Simulation summary

near-interface oxygen vacancy in a-Hf0.5Zr0.5O2/a-SiO2 (at a depth of 0.3 Å in amorphous Hf0.5Zr0.5O2 from interface 1, with 1 Si and 1 Zr nearest neighbors) was studied in HSE06 (remark: one site in one model; a lower structure may be missing; this method missed its lab check), where its transition level above valence band of amorphous Hf0.5Zr0.5O2 (+2/0) equals 3.26 eV, its transition level below conduction band of amorphous Hf0.5Zr0.5O2 (+2/0) equals 2.05 eV, its transition level above valence band of amorphous SiO2 (+2/0) equals 4.04 eV and its transition level below conduction band of amorphous SiO2 (+2/0) equals 3.43 eV.